{"formula": "amorphous HfO2 on amorphous SiO2", "case": "Hf atom (bonded to 7 O at 2.04 to 2.33 Å; 3.3 Å from the defect's centre; 0.2 Å into the amorphous HfO2 from the interface) at interstitial O (charge 0; 2.2 Å into the amorphous SiO2 from the interface) in a stack", "xc": "HSE06 ΔSCF", "remark": "atoms' shifts narrowly missed their lab check; one small model of the interface; the frozen core made Hf's shifts 21% too large in test molecules", "Hf 4f BE shift (reference: mean peak position inside the amorphous HfO₂, defect absent) [eV]": 0.87}
{"formula": "amorphous HfO2 on monolayer WS2", "case": "Hf atom (bonded to 5 O at 2.00 to 2.29 Å and 1 Hf at 3.79 Å; 2.0 Å from the defect's centre; 5.5 Å into the amorphous HfO2 from the interface) at an O vacancy (charge 0; 4.2 Å into the amorphous HfO2 from the interface) in a stack", "xc": "HSE06 ΔSCF on HSE06+D3(BJ) geometries", "remark": "atoms' shifts narrowly missed their lab check; one small model of the interface; the frozen core made Hf's shifts 21% too large in test molecules", "XPS binding-energy shift of Hf 4f from the same atom's defect-free value [eV]": -0.51}
{"formula": "monoclinic HfO2", "sg": "P21/c", "case": "C on O's site next to Sr on Hf's site, charge -2, on the O site with 3 Hf at 2.04 to 2.14 Å, atom: Hf with 6 O at 1.97 to 2.49 Å and 1 C at 2.11 Å, 2.1 Å from the defect", "xc": "r2SCAN ΔSCF", "remark": "such values missed their lab check, which had only other elements; the frozen core may make Hf's shifts 10 to 20% too large", "Hf 4f core-level shift relative to the perfect crystal [eV]": -1.38, "initial-state contribution to the Hf 4f core-level shift relative to the perfect crystal [eV]": -1.17, "final-state contribution to the Hf 4f core-level shift relative to the perfect crystal [eV]": -0.21}
{"formula": "o-Hf₀.₅Zr₀.₅O₂(100)/a-SiO₂ heterostructure", "case": "Hf atom (bonded to 6 O at 1.97 to 2.40 Å; 3.1 Å from the defect's centre; 1.3 Å into the orthorhombic Hf0.5Zr0.5O2 from the interface) at an O vacancy with added N (charge +5; 1.4 Å into the amorphous SiO2 from the interface) in a stack", "xc": "PBEsol ΔSCF on HSE06 geometries", "remark": "atoms' shifts narrowly missed their lab check; one small model of the interface; the alloy is an ordered stand-in; includes a wider rearrangement of the stack; atoms move off their sites; a final state kept from drawing electrons into an empty level; the frozen core made Hf's shifts 21% too large in test molecules", "Hf 4f BE shift with respect to the mean line of pristine o-Hf₀.₅Zr₀.₅O₂ [eV]": 1.24, "initial-state contribution to the Hf 4f core-level shift, referenced to the mean line in defect-free orthorhombic Hf₀.₅Zr₀.₅O₂ [eV]": 1.11, "Hf 4f ΔBE, final-state part (ref. mean line inside defect-free o-Hf₀.₅Zr₀.₅O₂) [eV]": 0.13}